Simulation summary

amorphous Zn71Si19Sn10 oxide was studied in DFT-r2SCAN (remark: a learned potential made the glass), where its static dielectric constant equals 11.1.
a-Ge–S (24 at.% Ge and 76 at.% S) was studied in r2SCAN+D3 (remark: a learned potential made the glass), where its ΔE_f equals -0.185 eV atom⁻¹.
amorphous C45H33Si22 at 2.221 g/cm³ was studied in r2SCAN+rVV10 (remark: a learned potential made the glass), where its Young modulus equals 165 GPa, its avg. bond length equals 1.805 angstrom, its energy of formation equals 0.113 eV atom⁻¹ and its pressure (−Tr(σ)/3) equals 3.1 GPa.
Within r2SCAN+rVV10, a-ZrTiNbOx (Zr:Ti:Nb = 50:40:10) (remark: a learned potential made the glass) is found to have a mass density of 4.740 g/cc, a Young modulus of 119 GPa, an avg. CN of cations of 6.15, an avg. bond length of 2.047 angstrom and an energy of formation of -3.41 eV atom⁻¹.
Within DFT-r2SCAN, amorphous Ni42Cu30P18Au10 (remark: a learned potential made the glass) is found to have a mass density of 9.463 g/cc, an average atomic coordination of 11.4, an avg. bond length of 2.529 angstrom and an energy of formation of -0.169 eV atom⁻¹.
a-Si-Mg-O-N (cation ratio Si:Mg = 95:5, N/(N+O) = 0.13) was studied in DFT-r2SCAN (remark: a learned potential made the glass), where its static dielectric constant equals 4.82.
a-SiBCN (atomic ratio Si:B:C:N = 25:15:50:10, density 2.994 g/cm³) was studied in r2SCAN+rVV10 (remark: a learned potential made the glass), where its Young modulus equals 351 GPa, its average atomic coordination equals 3.78, its avg. bond length equals 1.712 angstrom, its energy of formation equals 0.127 eV atom⁻¹ and its pressure (−Tr(σ)/3) equals 7.8 GPa.
a-Ge–Te–Se (37 at.% Ge, 50 at.% Te and 13 at.% Se) was studied in DFT-r2SCAN (remark: a learned potential made the glass), where its static dielectric constant equals 23.3.
Within DFT-r2SCAN, a-SiYOx (Si:Y = 60:40) (remark: a learned potential made the glass) is found to have a static dielectric constant of 9.67.
Within r2SCAN with HSE06's shift, amorphous Sb50Se45S5 (remark: a learned potential made the glass) is found to have an optical constant n at 1550 nm of 3.839.
a-AsSe (atomic ratio As:Se = 30:70) was studied in DFT-r2SCAN (remark: a learned potential made the glass), where its static dielectric constant equals 9.50.
Within r2SCAN with HSE06's shift, a-Sb–Te (34 at.% Sb and 66 at.% Te) (remark: a learned potential made the glass; this method failed a lab check: Tauc gap, between like materials) is found to have a computed Tauc gap of 0.700 eV.